Computed values

Q: What does a search for surface states (r²SCAN+rVV10) give for BaIn₂P₂ (barium indium phosphide) (space group P2₁/m)?
A: The calculated extent of unoccupied surface states into the band gap is 0.00 eV, the calculated band gap narrowing due to occupied surface states is 0.00 eV and the calculated portion of the bandgap spanned by surface states is 0.00 eV.

Task: estimate the HSE result for Cd₄BeSe₅ (cadmium beryllium selenide) (space group I-4) (carriers: electrons).
Answer: effective mass m* of electrons along the axis of smallest mass from the HSE06 hybrid functional 0.14 mₑ, me* (HSE06, heaviest direction) 0.15 mₑ, assured m*_DOS,e (HSE06) 0.14 mₑ, HSE06 conduction-band complexity factor 0.9, assured electron Fermi-surface complexity factor Nv*K* at the HSE06 level 0.9 and HSE06 minimum same-k energy spacing from the lowest conduction band to the next near the conduction band minimum (up to 5 eV) 3.03 eV

Task: estimate the r²SCAN result for Ba₃ZnGe₂ (barium zinc germanide) (space group Pnma).
Answer: average volume per atom 34 Å³/atom

Task: estimate the r²SCAN result for CoCa₈Si₈F₄₈ (space group P1).
Answer: average volume per atom 14 Å³/atom

Q: What does r²SCAN give for a dilute Pb solute in B20 CoSi (space group P213)?
A: The Pb solution enthalpy is 3.71 eV, the ΔH_sol(Pb) at saturation is 3.71 eV and the change in crystal volume on incorporating a single lead impurity is 13.3 Å3.

Q: What does DD-RSH-CAM give for PbFCl-type PrOCl (remark: 4f levels left out)?
A: The calculated band gap is 7.1 eV.

Q: What does r²SCAN+rVV10 give for Hg₂CuBSe₄ (space group I-42m)?
A: The formation energy per atom is -0.2 eV per atom.

Task: estimate the HSE result for γ-Ca₂GeO₄.
Answer: HSE06 conduction-band complexity factor 1, effective mass m* of electrons along the axis of smallest mass from the HSE06 hybrid functional 0.46 mₑ, me* (HSE06, heaviest direction) 0.48 mₑ, smallest HSE06-calculated vertical energy difference between the electron band and the next band near the CB edge 1.14 eV, assured electron Fermi-surface complexity factor Nv*K* at the HSE06 level 1 and assured m*_DOS,e (HSE06) 0.46 mₑ

Q: What does a constant relaxation time in r²SCAN with spin-orbit coupling give for CuInSnSe₄ (copper indium tin selenide) (space group I-4) (temperature: 300, doping: 20)?
A: The constant-relaxation-time thermoelectric power for 10²⁰ electrons/cm³ at 300 K is -27 uV/K and the p-type Seebeck coefficient S (CRTA, p = 10²⁰ cm⁻³, T = 300 K) is 218 uV/K.

Task: estimate the r²SCAN+U result for WMnYRbO₆ (001) (space group P2₁).
Answer: ionization potential 2.2 eV

Q: What does r²SCAN give for Mg₃CuGa₃ intermetallic (space group Imm2)?
A: The average volume per atom is 18 Å³/atom.

Task: estimate the r²SCAN result for Y16ZnRu15O48 (space group P-1).
Answer: K0 203 GPa

Q: What does r²SCAN+U give for Nb₄MnCu₈Y₃Sr₈O₃₂ (space group P1) (remark: the magnetic order is undecided)?
A: The net spin moment is 0.1 μ_B/atom.

Q: What does r²SCAN+rVV10 give for KMgAs (space group P4/nmm)?
A: The K0 is 32 GPa.

Task: estimate the r²SCAN result for MgAlCrO4 (space group Imma).
Answer: largest site-resolved magnetic moment 2.41 Bohr magnetons, saturation magnetization 0.00 T and energy advantage of parallel spin alignment over the best alternative arrangement -23 meV per magnetic atom

Q: What does r²SCAN+U give for Ca₃Mo₂O₇ (calcium molybdenum oxide) (space group Cc)?
A: The mass density is 4.62 g/cm³ and the decomposition energy (negative if stable) is 10 meV atom⁻¹.

Q: What does r²SCAN+rVV10 give for In₁₇ZrSe₂₇ (indium zirconium selenide) (space group P1)?
A: The formation energy per atom is -0.7 eV per atom.

Task: estimate the GGA-PBEsol result for CaW₁₅Rh₄₈ intermetallic (space group Fmm2).
Answer: average volume per atom 14 Å³/atom

Task: estimate the r²SCAN+rVV10 result for LiScC₂N₄ (011) (space group Pbcn).
Answer: surface energy per unit area 0.8 J/m2

Q: What does r²SCAN give for ordered Hf₀.₅Ti₀.₅C (space group R-3m)?
A: The elongation ratio of the Wulff shape is 1, the flatness of the equilibrium crystal shape is 1, the area fraction of the dominant facet family in the Wulff shape is 100 %, the average surface energy γ_avg of the Wulff particle is 1.772 J/m2, the nanoparticle formation energy (size 5 nm) is -0.800 eV per atom and the sphericity of the equilibrium crystal shape is 0.81.

Task: estimate the r²SCAN result for Nb₃Tc₂ intermetallic (space group I4/mmm).
Answer: shear modulus 106 GPa and elastic modulus 277 GPa

Task: estimate the r²SCAN result for Sc₂Zr₃N₄ (scandium zirconium nitride) (space group P-3m1) (species: O2).
Answer: −ΔE_rxn for O₂ uptake 12.03 eV per molecule and O₂ mass uptake (step 1) 1.7 %

Task: estimate the r²SCAN result for NbTeSe (space group R3m).
Answer: formation energy per atom -0.8 eV per atom

Q: What does r²SCAN+rVV10 give for marcasite-type RuAs₂ (space group Pnnm)?
A: The ionisation energy of a hydrogen-like donor is 12.5 meV, the effective donor Bohr radius aD is 18.0 Å and the static permittivity εs in the screened Coulomb potential of a point charge is 31.2.

Task: estimate the r²SCAN result for scheelite HfGeO₄.
Answer: energy to create one oxygen vacancy on a crystal facet 3.85 eV

Task: estimate the r²SCAN+rVV10, against HSE06's band edges result for a Ni interstitial defect in CdAg₂SiTeSe₃ (space group Cm).
Answer: donor level below the CBM 0.88 eV and depth of the defect's deepest level from the nearer band edge 0.33 eV

Task: estimate the r²SCAN result for MgZn2O3 (space group Immm).
Answer: formation energy per atom -2.0 eV per atom

Q: What does DD-RSH-CAM with spin-orbit coupling give for SrThP2 (space group P63/mmc)?
A: The calculated band gap is 0.8 eV.

Q: What does HSE06+D3 give for HgZnS2 (space group R3m)?
A: The formation energy per atom is -0.6 eV per atom.

Task: estimate the r²SCAN result for Sc₄ZrN₄ (scandium zirconium nitride) (space group R-3m).
Answer: K0 162 GPa

Q: What does r²SCAN give for the (110) surface of TaOs3 (space group Pm-3m)?
A: The surface energy per unit area is 3.1 J/m2.

Task: estimate the r²SCAN result for Nb2GaC MAX phase (space group P63/mmc).
Answer: calculated band gap 0.0 eV